First-principles data

formula, case, theory, remark, C_Q(¹¹⁵In) [MHz]
amorphous form of InGaZnO4, "In atom (bonded to 5 O at 2.09 to 2.22 Å), quenched sample no. 5, free of defects", HSE06 on r²SCAN geometries, "such values missed their lab check, which had only other elements; a learned potential made the glass", 286